Simulation summary

- copper dinitrate (No. 14): r2SCAN+rVV10 crystal density 2.99 g/cm^3, formation energy ΔE_cp relative to the most competing phases 30 meV per atom, E_coh per atom 3.81 eV/atom
- ScMnCsSe3 (No. 63): DFT-HSE06 calculated min. direct gap 2.56 eV
- As6Br6O4S2 (No. 5): r2SCAN+D4 formation enthalpy -0.66 eV/atom
- ZnPb2F6 (No. 14): DFT-HSE06 formation enthalpy -2.42 eV/atom
- AlBe2AgO4 (No. 164): DFT-r2SCAN formation enthalpy -2.56 eV/atom
- InLuTl2Se4 (No. 121): r2SCAN+rVV10 net magnetization 0.00 Bohr magnetons per atom
- BeNaBN2 (No. 57): DFT-HSE06 calculated min. direct gap 3.07 eV
- La4Au3Zn4Si3 (Amm2): DFT-r2SCAN volume per atom 22.1 Å3/atom
- ULaSe5 (No. 59): DFT-r2SCAN net magnetization 0.00 Bohr magnetons per atom
- TmTl3Te6 (No. 8): r2SCAN+rVV10 compression modulus 31 GPa
- Nb3Zr (No. 225): DFT-r2SCAN formation enthalpy 0.09 eV/atom
- CdIrLiH6 (No. 216): DFT-r2SCAN compression modulus 66 GPa
- L10 RhV: DFT-r2SCAN shear modulus G 99 GPa, modulus of elasticity 263 GPa
- Mn2Ag3O5 (No. 2): r2SCAN+U net magnetization 0.70 Bohr magnetons per atom
- Sb2TeSe2 (R3m): DFT-HSE06 calculated min. direct gap 0.68 eV
- Mn2LiAsTe (No. 129): r2SCAN+rVV10 volume per atom 22.1 Å3/atom
- ThBi3O4F5 (No. 11): DFT-r2SCAN volume per atom 15.3 Å3/atom
- MnCsCl4 (No. 148): DFT-r2SCAN formation enthalpy -1.71 eV/atom
- UPbSrO6 (No. 4), without spin polarization: DFT-r2SCAN volume per atom 16.1 Å3/atom
- Ruddlesden-Popper barium orthoplumbate (No. 139): DFT-HSE06 calculated min. direct gap 3.28 eV, crystal density 7.37 g/cm^3, formation energy ΔE_cp relative to the most competing phases -29 meV per atom; vs experiment: density = 7.34 g/cm³ (tetragonal)
- Nb2Ba3O8 (No. 15): DFT-HSE06 calculated min. direct gap 6.21 eV, crystal density 5.30 g/cm^3, formation energy ΔE_cp relative to the most competing phases 5 meV per atom
- PtRhGe (No. 62): DFT-r2SCAN crystal density 14.00 g/cm^3, E_coh per atom 5.44 eV/atom, D(E_F) 0.522 per eV per atom
- BiBaCsPoO6 (No. 216): DFT-HSE06 crystal density 8.01 g/cm^3
- manganic fluoride (No. 175): r2SCAN+U formation enthalpy -2.76 eV/atom; vs experiment: MnF3 (C2/c): formation enthalpy = -1071 kJ/mol (298.15 K)